PET-MAD-S 1.6+D3(BJ) (machine-learned potential) run on trigonal ordered Ga0.875Al0.125Te0.25Se0.75 (P3m1), +2% uniaxial strain along [1-100] finished: elastic strain energy = 2.623 meV/atom, σ (uniaxial, tension positive) = 1.620 GPa
SevenNet-l3i5 (machine-learned potential) run on tetragonal Al4Co2RhRu (I4/mmm), -1.5% biaxial strain in the (001) plane finished: elastic strain energy = 4.992 meV/atom, average in-plane stress (σxx + σyy)/2 (tensile > 0) = -4.244 GPa